Computed values

Br2Cs2I4Nb in I4/mmm by HSE06 (remark: doubtful: a missing or small moment may come from starting with too little spin, or none) -> calculated band gap 0.0 eV